When Sc7W12TcO48 (scandium tungsten technetium oxide) (P1) is calculated with DFT (r2SCAN), the average volume per atom is 18.2 Å3/atom.